rock salt MgO, Ti_Mg center, charge +2 by r2SCAN meta-GGA => Ti off-centering distance d_off 0.00 Å